When atomic O adsorbed on Ru(0001) precovered with 1.9 chd per nm² (1.59 nm² cell, chd: 1,3-cyclohexadiene) is calculated with rev-vdW-DF2 (remark: this method missed its lab check on clean surfaces; the clean surface's cell may differ in width), the adsorption energy difference from the bare surface (positive if weaker) is -0.11 eV. When CH₃O on Mo(110) precovered with 1.7 ethylbenzene molecules per nm² (1.75 nm² cell, PhEt: ethylbenzene) is calculated with RPBE//rev-vdW-DF2 (remark: the same calculation in rev-vdW-DF2 missed its lab check on clean surfaces; the search may have missed a lower arrangement of the layer; the clean surface's cell may differ in width), the adsorption energy difference from the bare surface (positive if weaker) is 0.34 eV. We ran r2SCAN+rVV10//rev-vdW-DF2 on Rh(CH2CHCHCH2)Cp adsorbed on Rh(211) precovered with 11.2 H per nm² (A = 1.78 nm²) (remark: the same calculation in rev-vdW-DF2 missed its lab check on clean surfaces; the slab's lower magnetic state isn't used; it binds differently on the clean surface) and found that its adsorption energy difference from the bare surface (positive if weaker) is 0.92 eV.